Simulation summary

Formula & Symmetry & Functional & Remark & Computed band gap, with any spin-orbit shift, less the depth of the self-trapped hole's level [eV] \\
\hline
monoclinic Na3ErI6 & C2, no. 5 & derived from HSE06, and from the study of self-trapping (r2SCAN+rVV10, with the carrier's self-interaction removed), with any spin-orbit correction & 4f levels left out & 2.47 \\